Relaxed structures from a DFT study of these cases, among others:
- the reaction O(surface) + 2 HCl(g) → 2 Cl(surface) + H2O(g) on initially bare amorphous Al2O3, after replacing 0.9 O per nm² by 2 Cl each
- the reaction O(surface) + Cl2(g) → 2 Cl(surface) + 1/2 O2(g) on initially bare amorphous Al2O3, after replacing 0.9 O per nm² by 2 Cl each
- the reaction O(surface) + 2 HCl(g) → 2 Cl(surface) + H2O(g) on initially bare amorphous Al2O3, after replacing 2.7 O per nm² by 2 Cl each
- the reaction O(surface) + Cl2(g) → 2 Cl(surface) + 1/2 O2(g) on initially bare amorphous Al2O3, after replacing 2.7 O per nm² by 2 Cl each
- the removal of one surface atom as AlCl3(g) on initially bare amorphous Al2O3, after replacing 2.7 O per nm² by 2 Cl each
- the reaction O(surface) + 2 HCl(g) → 2 Cl(surface) + H2O(g) on initially bare amorphous Al2O3, after replacing 5.4 O per nm² by 2 Cl each
- the reaction O(surface) + Cl2(g) → 2 Cl(surface) + 1/2 O2(g) on initially bare amorphous Al2O3, after replacing 5.4 O per nm² by 2 Cl each
- the removal of one surface atom as AlCl3(g) on initially bare amorphous Al2O3, after replacing 5.4 O per nm² by 2 Cl each

They can include metastable forms and reference structures, such as a clean host or a free molecule. Learned potentials proposed many of the starting structures, and made any amorphous part.

The surface at one coverage (Al36Cl2H6O56), relaxed in r2SCAN+rVV10 with the first 52 atoms held:
100
Lattice="10.3634 0 0 -0.0736 10.699 0 0 0 30" pbc="T T F"
H 0.559 4.656 2
H 9.607 0.713 2.199
H 5.632 10.403 2.731
O 0.467 5.129 2.829
O 9.748 10.666 2.761
H 9.216 6.821 3.071
O 5.081 10.394 3.52
H 5.85 3.325 3.611
H 1.074 0.032 3.696
O 8.667 6.339 3.703
O 9.895 2.857 3.856
O 7.309 9.059 3.923
O 7.394 1.112 4.008
O 5.21 2.731 4.013
O 2.407 3.369 4.13
Al 9.449 4.684 4.081
Al 1.776 5.05 4.104
O 2.843 6.349 4.106
Al 8.641 10.293 4.097
O 1.708 0.529 4.281
Al 1.059 2.227 4.485
Al 5.694 1.061 4.626
O 7.882 4.029 4.639
O 9.609 8.793 4.656
Al 8.473 2.212 4.85
Al 5.698 9.097 4.78
Al 8.071 7.672 4.858
O 3.776 9.044 5.201
Al 3.864 3.176 5.336
O 0.419 4.942 5.326
O 9.387 0.712 5.424
Al 3.141 7.388 5.432
O 4.031 1.361 5.509
O 6.329 7.542 5.528
Al 2.936 10.63 5.5
O 5.972 10.427 5.972
Al 6.879 4.149 6.114
O 0.801 2.328 6.245
O 5.134 4.168 6.174
Al 10.305 8.272 6.16
O 1.593 7.613 6.329
O 9.011 7.104 6.36
O 7.605 2.534 6.503
O 2.728 4.054 6.619
Al 0.226 0.58 6.739
O 4.096 6.629 6.674
Al 0.954 4.024 6.781
O 1.936 10.629 6.955
O 7.274 5.504 7.122
Al 5.875 6.843 7.183
O 9.971 9.604 7.252
Al 4.009 4.947 7.604
Al 5.951 10.153 7.69
Al 8.911 5.985 7.752
Al 8.147 1.923 8.029
O 10.027 4.524 7.974
Al 1.885 7.184 8.027
O 6.341 8.409 8.139
O 9.834 1.412 8.19
O 7.284 0.448 8.524
O 4.447 10.556 8.536
O 2.431 5.619 8.584
O 5.192 5.978 8.646
O 0.102 7.345 8.6
O 4.629 3.494 8.675
Al 2.589 10.398 8.665
O 2.606 8.549 8.812
Al 10.148 9.117 8.957
O 7.677 3.16 9.149
O 2.416 1.537 9.181
Al 0.671 1.407 9.514
O 0.844 10.374 9.524
O 8.609 5.986 9.611
Al 3.581 2.655 9.822
Al 6.041 3.243 9.774
Al 9.626 4.237 9.834
Al 6.897 8.34 9.835
O 8.572 9.072 9.82
Al 7.775 10.686 10.199
Al 4.851 0.036 10.329
O 0.082 2.733 10.434
Al 2.276 5.328 10.361
Al 5.015 6.037 10.364
O 5.079 1.796 10.47
Al 10.125 6.883 10.513
O 0.553 5.335 10.555
Al 2.608 8.364 10.629
O 6.27 9.838 10.596
O 3.044 3.908 10.833
O 6.419 7.027 10.833
O 5.999 4.622 10.9
O 3.412 6.706 10.86
O 0.93 8.07 10.935
O 3.38 9.901 10.879
Al 7.548 5.54 11.109
O 8.488 1.115 11.226
O 8.595 4.126 11.384
Al 9.261 2.536 11.813
Cl 8.848 6.922 12.419
Cl 10.048 2.405 13.749

The surface at one coverage (Al36Cl6H6O54), relaxed in r2SCAN+rVV10 with the first 52 atoms held:
102
Lattice="10.3634 0 0 -0.0736 10.699 0 0 0 30" pbc="T T F"
H 0.559 4.656 2
H 9.607 0.713 2.199
H 5.632 10.403 2.731
O 0.467 5.129 2.829
O 9.748 10.666 2.761
H 9.216 6.821 3.071
O 5.081 10.394 3.52
H 5.85 3.325 3.611
H 1.074 0.032 3.696
O 8.667 6.339 3.703
O 9.895 2.857 3.856
O 7.309 9.059 3.923
O 7.394 1.112 4.008
O 5.21 2.731 4.013
O 2.407 3.369 4.13
Al 9.449 4.684 4.081
Al 1.776 5.05 4.104
O 2.843 6.349 4.106
Al 8.641 10.293 4.097
O 1.708 0.529 4.281
Al 1.059 2.227 4.485
Al 5.694 1.061 4.626
O 7.882 4.029 4.639
O 9.609 8.793 4.656
Al 8.473 2.212 4.85
Al 5.698 9.097 4.78
Al 8.071 7.672 4.858
O 3.776 9.044 5.201
Al 3.864 3.176 5.336
O 0.419 4.942 5.326
O 9.387 0.712 5.424
Al 3.141 7.388 5.432
O 4.031 1.361 5.509
O 6.329 7.542 5.528
Al 2.936 10.63 5.5
O 5.972 10.427 5.972
Al 6.879 4.149 6.114
O 0.801 2.328 6.245
O 5.134 4.168 6.174
Al 10.305 8.272 6.16
O 1.593 7.613 6.329
O 9.011 7.104 6.36
O 7.605 2.534 6.503
O 2.728 4.054 6.619
Al 0.226 0.58 6.739
O 4.096 6.629 6.674
Al 0.954 4.024 6.781
O 1.936 10.629 6.955
O 7.274 5.504 7.122
Al 5.875 6.843 7.183
O 9.971 9.604 7.252
Al 4.009 4.947 7.604
Al 5.803 10.249 7.697
Al 8.941 6.047 7.759
O 10.153 4.654 7.949
Al 1.845 7.149 8.045
Al 8.116 1.891 8.051
O 4.335 0.239 8.243
O 9.794 1.392 8.159
O 6.105 8.488 8.187
O 7.222 0.431 8.506
O 0.122 7.315 8.5
O 5.215 5.904 8.627
O 4.652 3.374 8.713
O 2.461 5.592 8.698
Al 2.49 10.332 8.72
O 2.609 8.463 8.905
Al 10.066 8.992 8.904
Al 3.945 1.799 9.09
O 2.251 1.463 9.241
O 7.639 2.843 9.534
O 8.569 5.797 9.502
O 0.801 10.199 9.546
Al 0.452 1.293 9.664
O 8.496 9.033 9.698
Al 9.987 4.652 9.761
Al 6.815 8.479 9.82
Al 5.923 3.178 10.025
Al 7.888 10.672 10.115
O 0.025 2.989 10.213
Al 5.155 6.068 10.33
O 5.093 1.666 10.488
Al 2.407 5.474 10.474
O 3.606 9.976 10.629
O 9.253 0.914 10.729
Al 2.896 8.424 10.688
O 6.5 7.099 10.772
O 6.41 9.947 10.763
O 6.125 4.686 10.92
O 0.719 5.571 10.873
O 3.612 6.758 10.867
Al 7.645 5.68 11.008
Al 8.783 2.626 11.052
Al 5.021 0.111 11.364
Cl 3.187 3.804 11.509
O 8.891 4.431 11.541
Cl 1.319 8.302 12.124
Al 10.166 5.407 12.395
Cl 7.351 2.143 12.605
Cl 8.646 6.968 12.724
Cl 4.807 0.037 13.453
Cl 0.746 4.691 14.086

The surface at one coverage (Al36Cl12H6O51), relaxed in r2SCAN+rVV10 with the first 52 atoms held:
105
Lattice="10.3634 0 0 -0.0736 10.699 0 0 0 30" pbc="T T F"
H 0.559 4.656 2
H 9.607 0.713 2.199
H 5.632 10.403 2.731
O 0.467 5.129 2.829
O 9.748 10.666 2.761
H 9.216 6.821 3.071
O 5.081 10.394 3.52
H 5.85 3.325 3.611
H 1.074 0.032 3.696
O 8.667 6.339 3.703
O 9.895 2.857 3.856
O 7.309 9.059 3.923
O 7.394 1.112 4.008
O 5.21 2.731 4.013
O 2.407 3.369 4.13
Al 9.449 4.684 4.081
Al 1.776 5.05 4.104
O 2.843 6.349 4.106
Al 8.641 10.293 4.097
O 1.708 0.529 4.281
Al 1.059 2.227 4.485
Al 5.694 1.061 4.626
O 7.882 4.029 4.639
O 9.609 8.793 4.656
Al 8.473 2.212 4.85
Al 5.698 9.097 4.78
Al 8.071 7.672 4.858
O 3.776 9.044 5.201
Al 3.864 3.176 5.336
O 0.419 4.942 5.326
O 9.387 0.712 5.424
Al 3.141 7.388 5.432
O 4.031 1.361 5.509
O 6.329 7.542 5.528
Al 2.936 10.63 5.5
O 5.972 10.427 5.972
Al 6.879 4.149 6.114
O 0.801 2.328 6.245
O 5.134 4.168 6.174
Al 10.305 8.272 6.16
O 1.593 7.613 6.329
O 9.011 7.104 6.36
O 7.605 2.534 6.503
O 2.728 4.054 6.619
Al 0.226 0.58 6.739
O 4.096 6.629 6.674
Al 0.954 4.024 6.781
O 1.936 10.629 6.955
O 7.274 5.504 7.122
Al 5.875 6.843 7.183
O 9.971 9.604 7.252
Al 4.009 4.947 7.604
Al 8.957 6.04 7.686
Al 5.859 10.205 7.744
O 9.953 4.575 7.867
Al 8.109 1.902 8.089
Al 1.982 7.244 8.075
O 5.798 8.433 8.14
O 9.833 1.385 8.217
O 4.453 0.241 8.401
O 0.26 7.361 8.483
Al 2.596 10.281 8.649
O 7.274 0.381 8.681
O 4.628 3.454 8.708
O 2.568 5.704 8.75
O 5.311 5.869 8.678
O 3.101 8.493 8.754
Al 10.1 8.962 8.89
O 7.671 3.376 9.051
Al 4.103 1.826 9.251
O 2.423 1.284 9.365
Al 6.084 4.255 9.45
O 8.453 6.04 9.388
Al 4.719 7.686 9.466
O 0.892 10.092 9.526
Al 9.162 4.348 9.606
Al 0.567 1.151 9.678
O 8.608 8.919 9.853
Cl 0.881 3.399 10.028
Al 7.948 10.564 10.3
Al 7.878 7.366 10.461
Al 2.451 5.776 10.582
O 9.272 1.12 10.701
O 6.142 7.537 10.658
O 3.832 6.869 10.81
Cl 5.446 1.805 10.936
O 6.369 4.918 11.075
O 0.932 6.259 11.18
O 8.912 3.971 11.341
Al 5.259 6.232 11.633
Cl 3.456 4.288 11.851
O 8.513 6.607 11.917
Cl 3.275 9.884 11.874
Al 9.19 2.347 12.042
Cl 7.094 10.102 12.182
Al 7.75 4.951 12.313
Al 10.223 6.624 12.437
Cl 0.079 8.795 13.008
Cl 0.547 1.882 13.153
Cl 7.485 2.842 13.424
Al 2.292 9.072 13.588
Cl 6.125 6.067 13.663
Cl 2.813 7.045 13.969
Cl 9.811 5.303 14.092
Cl 2.323 10.317 15.256

The surface at one coverage (Al36Cl12H6O51), relaxed in r2SCAN+rVV10 with the first 52 atoms held:
105
Lattice="10.3634 0 0 -0.0736 10.699 0 0 0 30" pbc="T T F"
H 0.559 4.656 2
H 9.607 0.713 2.199
H 5.632 10.403 2.731
O 0.467 5.129 2.829
O 9.748 10.666 2.761
H 9.216 6.821 3.071
O 5.081 10.394 3.52
H 5.85 3.325 3.611
H 1.074 0.032 3.696
O 8.667 6.339 3.703
O 9.895 2.857 3.856
O 7.309 9.059 3.923
O 7.394 1.112 4.008
O 5.21 2.731 4.013
O 2.407 3.369 4.13
Al 9.449 4.684 4.081
Al 1.776 5.05 4.104
O 2.843 6.349 4.106
Al 8.641 10.293 4.097
O 1.708 0.529 4.281
Al 1.059 2.227 4.485
Al 5.694 1.061 4.626
O 7.882 4.029 4.639
O 9.609 8.793 4.656
Al 8.473 2.212 4.85
Al 5.698 9.097 4.78
Al 8.071 7.672 4.858
O 3.776 9.044 5.201
Al 3.864 3.176 5.336
O 0.419 4.942 5.326
O 9.387 0.712 5.424
Al 3.141 7.388 5.432
O 4.031 1.361 5.509
O 6.329 7.542 5.528
Al 2.936 10.63 5.5
O 5.972 10.427 5.972
Al 6.879 4.149 6.114
O 0.801 2.328 6.245
O 5.134 4.168 6.174
Al 10.305 8.272 6.16
O 1.593 7.613 6.329
O 9.011 7.104 6.36
O 7.605 2.534 6.503
O 2.728 4.054 6.619
Al 0.226 0.58 6.739
O 4.096 6.629 6.674
Al 0.954 4.024 6.781
O 1.936 10.629 6.955
O 7.274 5.504 7.122
Al 5.875 6.843 7.183
O 9.971 9.604 7.252
Al 4.009 4.947 7.604
Al 8.904 5.963 7.705
Al 5.817 10.121 7.695
O 10.048 4.584 7.887
Al 1.96 7.314 8.067
O 5.767 8.391 8.119
Al 8.024 1.934 8.158
O 9.733 1.316 8.277
O 2.487 5.701 8.541
Al 2.671 10.466 8.648
O 4.518 0.044 8.667
O 6.903 0.61 8.692
O 4.721 3.63 8.738
O 5.358 6.002 8.719
O 0.308 7.537 8.752
O 3.044 8.494 8.78
Al 10.199 9.246 8.935
O 2.395 1.639 9.139
O 7.731 3.451 9.086
Al 6.236 4.466 9.339
O 8.631 5.986 9.473
Al 4.506 7.607 9.501
O 1.054 10.33 9.467
Al 0.66 1.376 9.613
Al 9.495 4.323 9.727
Al 3.603 2.721 9.79
Cl 8.414 9.017 10.046
Al 5.68 0.494 10.068
O 0.282 2.993 10.162
Al 2.248 5.503 10.299
O 0.513 5.466 10.52
Al 9.884 6.935 10.466
O 4.73 1.801 10.752
O 3.08 4.044 10.848
O 3.729 6.448 10.766
Cl 5.283 9.068 11.037
O 6.121 4.8 11.092
O 8.821 3.973 11.498
Cl 0.875 8.163 11.662
Al 4.413 4.989 11.768
Cl 10.189 0.846 11.894
Al 10.255 3.034 11.912
Cl 6.896 0.909 12.051
Al 7.533 4.893 12.166
Cl 8.325 6.886 12.4
Al 4.772 1.767 12.606
Cl 3.091 0.472 12.8
O 4.619 3.525 12.9
Cl 0.987 3.796 13.523
Cl 4.74 6.213 13.608
Cl 7.372 4.247 14.279
Al 5.086 3.935 14.561
Cl 5.381 1.689 14.88
Cl 4.308 4.483 16.416

The surface at one coverage (Al36Cl16H6O49), relaxed in r2SCAN+rVV10 with the first 52 atoms held:
107
Lattice="10.3634 0 0 -0.0736 10.699 0 0 0 30" pbc="T T F"
H 0.559 4.656 2
H 9.607 0.713 2.199
H 5.632 10.403 2.731
O 0.467 5.129 2.829
O 9.748 10.666 2.761
H 9.216 6.821 3.071
O 5.081 10.394 3.52
H 5.85 3.325 3.611
H 1.074 0.032 3.696
O 8.667 6.339 3.703
O 9.895 2.857 3.856
O 7.309 9.059 3.923
O 7.394 1.112 4.008
O 5.21 2.731 4.013
O 2.407 3.369 4.13
Al 9.449 4.684 4.081
Al 1.776 5.05 4.104
O 2.843 6.349 4.106
Al 8.641 10.293 4.097
O 1.708 0.529 4.281
Al 1.059 2.227 4.485
Al 5.694 1.061 4.626
O 7.882 4.029 4.639
O 9.609 8.793 4.656
Al 8.473 2.212 4.85
Al 5.698 9.097 4.78
Al 8.071 7.672 4.858
O 3.776 9.044 5.201
Al 3.864 3.176 5.336
O 0.419 4.942 5.326
O 9.387 0.712 5.424
Al 3.141 7.388 5.432
O 4.031 1.361 5.509
O 6.329 7.542 5.528
Al 2.936 10.63 5.5
O 5.972 10.427 5.972
Al 6.879 4.149 6.114
O 0.801 2.328 6.245
O 5.134 4.168 6.174
Al 10.305 8.272 6.16
O 1.593 7.613 6.329
O 9.011 7.104 6.36
O 7.605 2.534 6.503
O 2.728 4.054 6.619
Al 0.226 0.58 6.739
O 4.096 6.629 6.674
Al 0.954 4.024 6.781
O 1.936 10.629 6.955
O 7.274 5.504 7.122
Al 5.875 6.843 7.183
O 9.971 9.604 7.252
Al 4.009 4.947 7.604
Al 8.906 5.921 7.68
Al 5.821 10.217 7.702
O 10.051 4.558 7.897
Al 2.026 7.349 8.046
O 5.775 8.451 8.094
Al 8.127 1.928 8.165
O 9.838 1.338 8.294
O 4.488 0.351 8.394
O 7.271 0.283 8.594
Al 2.666 10.472 8.589
O 4.779 3.582 8.747
O 2.55 5.788 8.672
O 5.362 6.002 8.705
O 0.392 7.553 8.726
O 3.119 8.616 8.696
Al 10.242 9.241 8.924
O 2.495 1.636 9.104
O 7.71 3.42 9.108
Al 4.201 1.976 9.251
Al 6.243 4.471 9.422
O 8.552 5.996 9.418
Al 4.604 7.741 9.374
O 1.078 10.339 9.492
Al 0.817 1.431 9.695
Al 9.471 4.332 9.816
O 8.863 8.795 9.895
Al 7.597 9.996 10.07
O 0.113 2.914 10.293
Al 9.727 7.032 10.362
O 0.397 5.521 10.466
Al 2.119 5.963 10.462
O 3.813 6.809 10.684
Cl 5.791 9.022 10.954
Cl 5.143 1.707 11.141
O 6.146 5.041 11.147
Cl 8.336 0.691 11.503
O 8.761 3.983 11.562
Cl 3.081 4.244 11.614
Cl 1.212 7.908 11.554
Al 4.673 5.799 11.831
Cl 1.276 1.205 12.068
Al 10.111 2.918 12.088
Al 7.528 4.908 12.313
Cl 8.426 6.955 12.366
Cl 0.625 4.428 13.559
Cl 4.776 6.772 13.662
Cl 9.296 1.912 14.149
Cl 6.845 4.21 14.156
Cl 1.909 9.624 14.927
Cl 2.533 2.407 15.225
Al 0.355 3.008 15.445
Al 2.183 0.446 16.341
Cl 10.174 4.503 16.788
Cl 0.222 1.181 17.038
Cl 3.586 0.267 17.86
